Simulation summary

Crystal  Symmetry  Method  Lowest optical phonon at the zone centre (negative if imaginary) [cm⁻¹]
rhombohedral FrOsF6  R-3  DFT (r2SCAN)  54.66